DFT results

- Cd2BaCs2O4 (space group C2/m): PBEsol polycrystalline shear modulus in the Voigt-Reuss-Hill approximation 18.74 GPa, Young's modulus (Voigt–Reuss–Hill average) 49.13 GPa, Poisson's ratio νH in the Hill approximation 0.311, longitudinal sound velocity vl (polycrystalline) 3.428 km/s, vt (polycrystal) 1.795 km/s
- MnFr2I2Cl4 (space group I4/mmm): PBEsol polycrystalline shear modulus in the Voigt-Reuss-Hill approximation 6.64 GPa, Young's modulus (Voigt–Reuss–Hill average) 16.97 GPa, maximum phonon frequency at Γ (simulation cell) 340.0 1/cm, highest spin moment of any atom 2.908 Bohr magnetons, Poisson's ratio νH in the Hill approximation 0.278, longitudinal sound velocity vl (polycrystalline) 2.054 km/s
- FeB-type TiSi (space group Pnma): PET-OMAD-S (machine-learned potential) polycrystalline shear modulus in the Voigt-Reuss-Hill approximation 96.72 GPa, Young's modulus (Voigt–Reuss–Hill average) 237.4 GPa, Poisson's ratio νH in the Hill approximation 0.227, longitudinal sound velocity vl (polycrystalline) 7.939 km/s, vt (polycrystal) 4.717 km/s, ΘD (elastic) 637.6 K [experiment: Young's modulus 214.84 GPa]
- AlGaSb2 (space group P2/m): PBEsol polycrystalline shear modulus in the Voigt-Reuss-Hill approximation 25.89 GPa, Young's modulus (Voigt–Reuss–Hill average) 66.19 GPa, Poisson's ratio νH in the Hill approximation 0.278, Vickers hardness HV from an empirical formula 3.910 GPa, longitudinal sound velocity vl (polycrystalline) 4.188 km/s, vt (polycrystal) 2.321 km/s [experiment: Al0.5Ga0.5Sb (alloy, F-43m): Knoop hardness 3.29 GPa (polycrystal)]
- AlInPAs (space group Pmm2): PBEsol polycrystalline shear modulus in the Voigt-Reuss-Hill approximation 34.90 GPa, Young's modulus (Voigt–Reuss–Hill average) 89.74 GPa, Poisson's ratio νH in the Hill approximation 0.286, Vickers hardness HV from an empirical formula 5.270 GPa, longitudinal sound velocity vl (polycrystalline) 5.213 km/s
- ZnAg2MgBa (space group Imm2): PET-MAD-S 1.6 (machine-learned potential) polycrystalline shear modulus in the Voigt-Reuss-Hill approximation 12.32 GPa, Young's modulus (Voigt–Reuss–Hill average) 33.58 GPa, Poisson's ratio νH in the Hill approximation 0.362, longitudinal sound velocity vl (polycrystalline) 3.089 km/s, vt (polycrystal) 1.436 km/s, ΘD (elastic) 165.6 K
- Zn4HgTe5 (space group R3m): Stillinger-Weber (force field) polycrystalline shear modulus in the Voigt-Reuss-Hill approximation 18.71 GPa, Young's modulus (Voigt–Reuss–Hill average) 49.87 GPa, elastic tensor component C11 78.78 GPa, elastic tensor component C12 37.88 GPa, elastic tensor component C13 34.43 GPa, elastic tensor component C33 76.10 GPa
- Al2GaCo3 (space group P4/mmm): MACE-MPA-0 (machine-learned potential) polycrystalline shear modulus in the Voigt-Reuss-Hill approximation 103.1 GPa, Young's modulus (Voigt–Reuss–Hill average) 261.1 GPa, elastic tensor component C11 285.3 GPa, elastic tensor component C12 137.2 GPa, elastic tensor component C13 136.6 GPa, elastic tensor component C33 282.9 GPa
- NbP2 (space group C2/m): PET-OMAD-S (machine-learned potential) polycrystalline shear modulus in the Voigt-Reuss-Hill approximation 89.24 GPa, Young's modulus (Voigt–Reuss–Hill average) 222.3 GPa, Poisson's ratio νH in the Hill approximation 0.246, longitudinal sound velocity vl (polycrystalline) 6.951 km/s, vt (polycrystal) 4.035 km/s, ΘD (elastic) 533.1 K
- TaTiK2O6 (space group Fm-3m): SevenNet-l3i5 (machine-learned potential) polycrystalline shear modulus in the Voigt-Reuss-Hill approximation 81.38 GPa, Young's modulus (Voigt–Reuss–Hill average) 208.8 GPa, elastic tensor component C11 297.2 GPa, elastic tensor component C12 91.51 GPa, elastic tensor component C44 69.54 GPa, Poisson's ratio νH in the Hill approximation 0.283
- GaNiLa2 (space group R3m): MACE-MPA-0 (machine-learned potential) (remark: doubtful: it relaxed to a cell whose proportions differ from the given one's by over 8%) polycrystalline shear modulus in the Voigt-Reuss-Hill approximation 20.27 GPa, Young's modulus (Voigt–Reuss–Hill average) 52.94 GPa, elastic tensor component C11 89.54 GPa, elastic tensor component C12 39.74 GPa, elastic tensor component C13 30.53 GPa, elastic tensor component C33 50.33 GPa
- YBr2Cl (space group P1): PET-OMat-S+D3(BJ) (machine-learned potential) polycrystalline shear modulus in the Voigt-Reuss-Hill approximation 5.81 GPa, Young's modulus (Voigt–Reuss–Hill average) 14.92 GPa, Poisson's ratio νH in the Hill approximation 0.284
- BeHg6S2Se5 (space group R3m): PBEsol polycrystalline shear modulus in the Voigt-Reuss-Hill approximation 14.91 GPa, Young's modulus (Voigt–Reuss–Hill average) 41.06 GPa, elastic tensor component C11 73.31 GPa, elastic tensor component C12 42.78 GPa, elastic tensor component C13 42.87 GPa, elastic tensor component C33 99.73 GPa
- SnGe3Si8 (space group P3m1): PET-OMAD-S (machine-learned potential) polycrystalline shear modulus in the Voigt-Reuss-Hill approximation 41.87 GPa, Young's modulus (Voigt–Reuss–Hill average) 106.0 GPa, elastic tensor component C11 137.1 GPa, elastic tensor component C12 46.00 GPa, elastic tensor component C13 40.49 GPa, elastic tensor component C33 149.7 GPa
- Pt3PdCo4 (space group I4/mmm): MACE-MPA-0 (machine-learned potential) polycrystalline shear modulus in the Voigt-Reuss-Hill approximation 104.8 GPa, Young's modulus (Voigt–Reuss–Hill average) 271.7 GPa, maximum phonon frequency at Γ (simulation cell) 223.2 1/cm, Poisson's ratio νH in the Hill approximation 0.296, longitudinal sound velocity vl (polycrystalline) 5.030 km/s, vt (polycrystal) 2.710 km/s
- Pt4Cu (space group I4/m): EAM (force field) polycrystalline shear modulus in the Voigt-Reuss-Hill approximation 73.70 GPa, Young's modulus (Voigt–Reuss–Hill average) 202.8 GPa, elastic tensor component C11 353.2 GPa, elastic tensor component C12 221.9 GPa, elastic tensor component C13 240.2 GPa, elastic tensor component C33 342.6 GPa
- BiGa2Sr (space group P4/mmm): PET-MAD-S 1.6 (machine-learned potential) polycrystalline shear modulus in the Voigt-Reuss-Hill approximation 20.98 GPa, Young's modulus (Voigt–Reuss–Hill average) 53.27 GPa, elastic tensor component C11 63.68 GPa, elastic tensor component C12 30.36 GPa, elastic tensor component C13 26.53 GPa, elastic tensor component C33 54.13 GPa
- ZrTeHI (space group R3m): SevenNet-0+D3(BJ) (machine-learned potential) polycrystalline shear modulus in the Voigt-Reuss-Hill approximation 17.38 GPa, Young's modulus (Voigt–Reuss–Hill average) 44.47 GPa, elastic tensor component C11 68.61 GPa, elastic tensor component C12 25.75 GPa, elastic tensor component C13 13.11 GPa, elastic tensor component C33 63.15 GPa
- BeO (space group F-43m): r2SCAN polycrystalline shear modulus in the Voigt-Reuss-Hill approximation 163.2 GPa, Young's modulus (Voigt–Reuss–Hill average) 392.8 GPa, energy difference ΔE with respect to the P42/mnm phase -7.45 meV/atom, Poisson's ratio νH in the Hill approximation 0.204, longitudinal sound velocity vl (polycrystalline) 12.04 km/s [experiment: BeO (P63mc): shear modulus 161.8 GPa (polycrystal, 298 K), Young's modulus 310 GPa (ceramic), longitudinal speed of sound 11636 m/s (ceramic, 99.5% pure, density 2.86 g/cm3, goniometric acoustic velocity); BeO (hexagonal, P63mc): Poisson's ratio 0.26 (ceramic, 99.5% pure)]
- Ag2BaSiS4 (space group I222): SevenNet-0 (machine-learned potential) polycrystalline shear modulus in the Voigt-Reuss-Hill approximation 13.55 GPa, Young's modulus (Voigt–Reuss–Hill average) 35.95 GPa, Poisson's ratio νH in the Hill approximation 0.327, longitudinal sound velocity vl (polycrystalline) 3.448 km/s, vt (polycrystal) 1.750 km/s, ΘD (elastic) 202.7 K
- Ca3Sr3GeO8 (space group C2/m): rigid-ion Morse (force field) polycrystalline shear modulus in the Voigt-Reuss-Hill approximation 52.74 GPa, Young's modulus (Voigt–Reuss–Hill average) 132.7 GPa, maximum phonon frequency at Γ (simulation cell) 658.5 1/cm, ΔE_mix vs. Fm-3m Ca6GeO8 and Fm-3m Sr6GeO8 33.55 meV/atom, Poisson's ratio νH in the Hill approximation 0.258, longitudinal sound velocity vl (polycrystalline) 6.217 km/s
- Zn7S6Se (space group R3m): Stillinger-Weber (force field) polycrystalline shear modulus in the Voigt-Reuss-Hill approximation 25.49 GPa, Young's modulus (Voigt–Reuss–Hill average) 69.26 GPa, elastic tensor component C11 115.0 GPa, elastic tensor component C12 63.11 GPa, elastic tensor component C13 63.47 GPa, elastic tensor component C33 125.2 GPa
- CaCu2SiTe4 (space group I-42m): HSE06 (remark: doubtful: the cell is unstable against strain in DFT) polycrystalline shear modulus in the Voigt-Reuss-Hill approximation 11.57 GPa, Young's modulus (Voigt–Reuss–Hill average) 31.83 GPa, elastic tensor component C11 63.48 GPa, elastic tensor component C12 43.83 GPa, elastic tensor component C13 36.72 GPa, elastic tensor component C33 41.02 GPa
- In5N3As2 (space group C2): PET-OMAD-S (machine-learned potential) polycrystalline shear modulus in the Voigt-Reuss-Hill approximation 37.58 GPa, Young's modulus (Voigt–Reuss–Hill average) 99.06 GPa, Poisson's ratio νH in the Hill approximation 0.318, Vickers hardness HV from an empirical formula 5.674 GPa, longitudinal sound velocity vl (polycrystalline) 4.667 km/s, vt (polycrystal) 2.411 km/s